crystal; theory; remark; gate dielectric density [g/cm^3]; ε∞ of the gate dielectric
La0.8Sr0.2O1.4/4H-SiC; r2SCAN meta-GGA; a learned potential made the glass; 5.525; 3.875